Computed values

r2SCAN+rVV10 predicts that K3Ce2PrS6 [C2/m] has a separation of the two highest valence bands in the VBM spin channel of 0.00 eV and an absolute energy difference between the majority- and minority-spin VBMs of 2.04 eV.
r2SCAN+rVV10 gives C22H30N12NiO8 [P-1] a separation of the two highest valence bands in the VBM spin channel of 0.76 eV and an absolute energy difference between the majority- and minority-spin VBMs of 0.56 eV.